First-principles data

AgAuO2 (C2/m); r2SCAN+rVV10 shifted to the HSE06 gap; computed onset above band gap 0.39 eV; onset of direct absorption at 10 per μm 1.63 eV; direct absorption at 589 nm 14 per μm; efficiency of an ideal solar cell 0.5 μm thick by direct absorption 21.6 %
KMn(CO3)F (P-6c2); GW (G₀W₀@r2SCAN); computed least direct gap 6.12 eV; computed band gap with spin-orbit coupling 6.04 eV; quasiparticle weight at valence top 0.77; quasiparticle weight at conduction bottom 0.87
GdO(IO3) (Pca2_1); HSE06; computed band gap 3.9 eV
Cs2KGdAt6 (Fm-3m); r2SCAN+rVV10; electron density of states mass 23 m_e; effective density of conduction states at 300 K 2.8e+21 per cm³; distance to the next conduction band of its spin 0.04 eV; distance to the conduction bottom of the other spin 0.70 eV; hole mass 1.3 m_e; hole density of states mass 4.8 m_e
CsLiHgS2 (Cmme); r2SCAN+rVV10; electrons per atom (filled shells, Cs 5p) 6.0; band centre from the valence band top (filled shells, Cs 5p) -7.74 eV; electrons per atom (filled shells, Hg 5d) 9.9; band centre from the valence band top (filled shells, Hg 5d) -6.59 eV; electrons per atom (filled shells, S 3p) 5.1; band centre from the valence band top (filled shells, S 3p) -1.22 eV
C12H18Br2 (P2_1/c); r2SCAN+rVV10; electrons per atom (filled shells, C 2p) 3.1; electrons per atom (filled shells, H 1s) 0.7; band centre from the valence band top (filled shells, H 1s) -4.51 eV; electrons per atom (filled shells, Br 4p) 5.1; band centre from the valence band top (filled shells, Br 4p) -1.65 eV
US2O9 (P-1); r²SCAN; bulk modulus 29 GPa
C18H10CuN4O4 (P-1); HSE06; computed band gap 3.6 eV
La2MnRh3Sb4 (P-4m2); r²SCAN; states at the Fermi level 0.43 per eV per atom
Ti4AgC3 (P63/mmc); r²SCAN; magnetisation 0.029 T; spin polarisation at Fermi level -15 %
Ba2RhZn3Sn4 (P-4m2); r²SCAN; electrons per atom (filled shells, Ba 5p) 6.0; band centre from the Fermi level (filled shells, Ba 5p) -13.71 eV; electrons per atom (filled shells, Rh 4d) 8.6; band centre from the Fermi level (filled shells, Rh 4d) -1.89 eV; electrons per atom (filled shells, Zn 3d) 10; band centre from the Fermi level (filled shells, Zn 3d) -7.63 eV
Ba4PoSe3 (Pmmm); r2SCAN+rVV10; electrons per atom (filled shells, Ba 5p) 6.0; band centre from the valence band top (filled shells, Ba 5p) -12.45 eV; electrons per atom (filled shells, Po 6p) 5.4; band centre from the valence band top (filled shells, Po 6p) -0.88 eV; electrons per atom (filled shells, Se 4p) 5.5; band centre from the valence band top (filled shells, Se 4p) -1.20 eV
Zr2Co3Ga5 (Ibam); r²SCAN; plasma frequency 1.92 eV; rms Fermi velocity 2.71 ×10⁵ m/s; resistivity times mean free path 39.1 ×10⁻¹⁶ Ω m²; lowest plasma frequency 1.77 eV; highest plasma frequency 2.11 eV; resistivity times mean free path along best axis 31.0 ×10⁻¹⁶ Ω m²
HgScBr3 (R-3); r2SCAN+rVV10; computed band gap 1.4 eV
Nb9Mo7 (Pm-3m); r²SCAN; states at the Fermi level per eV per atom of its element (Nb 4d) 0.46; states at the Fermi level per eV per atom of its element (Mo 4d) 0.54
Rb2AcUS4 (P2/m); r2SCAN+rVV10; net moment 0.4 μB/atom
Sn3Se4 (C2/m); r2SCAN+rVV10; resistivity times mean free path along worst axis 35.1 ×10⁻¹⁶ Ω m²
MnPdAs (P-62m); r²SCAN; reflectance (450 nm) 42 %; reflectance (550 nm) 45 %; reflectance (633 nm) 51 %; reflectance (650 nm) 51 %
Mg4NiZn3 (P4/mmm); r²SCAN; states at the Fermi level 0.33 per eV per atom
KTc(SO4)2 (R-3); r²SCAN; electron mass (in the ab plane) 6.9 m_e
Ba7SbSe5 (Cmcm); r2SCAN+rVV10; bulk modulus 34 GPa
C14H9CuNO5 (P2_1); r2SCAN+rVV10; bulk modulus 21 GPa
Pd6AuSb (P-6m2); r²SCAN; unscreened plasma energy of free electrons 2.96 eV; least unscreened plasma energy over polarisations 2.75 eV; lowest plasmon 21.68 eV; plasmonic quality −ε1/ε2 at 633 nm 0.31; sunlight absorbed by an opaque piece 36 %; daylight through a 10 nm film 25 %
GdBiO4 (P2_1/c); r²SCAN; mean electron mass 0.47 m_e
EuZrS3 (Pnma); r²SCAN; plasma frequency 0.58 eV; rms Fermi velocity 0.85 ×10⁵ m/s; resistivity times mean free path 229 ×10⁻¹⁶ Ω m²; lowest plasma frequency 0.19 eV; highest plasma frequency 0.79 eV; resistivity times mean free path along best axis 137 ×10⁻¹⁶ Ω m²
Rb2NaCeCl6 (Fm-3m); r2SCAN+U; net moment 0.1 μB/atom
C30H32N6NiO4P2S4 (P-1); r2SCAN+rVV10 shifted to the HSE06 gap; refractive index at long wavelengths 1.83; electronic permittivity 3.35; refractive index at 589 nm 1.91; birefringence at long wavelengths 0.338; birefringence at 589 nm 0.425; onset of direct absorption at 1 per μm 2.25 eV
La2ScPt2 (P4/mbm); r²SCAN; net moment 0.1 μB/atom
CsBaYCl6 (P-31c); HSE06; computed least direct gap 6.84 eV; computed band gap with spin-orbit coupling 6.83 eV
NpO(SO4) (C2/c); r2SCAN+U; energy above hull 0.0 meV/atom; density 5.17 g/cm³
Ti3SBr7 (P3m1); HSE06; computed band gap 2.0 eV
BaLaMnSe3 (Cmcm); r2SCAN+rVV10; mean Bader basin volume (Ba) 27.8 Å³; mean Bader basin volume (La) 22.3 Å³; mean Bader basin volume (Mn) 15.0 Å³; mean Bader basin volume (Se) 35.0 Å³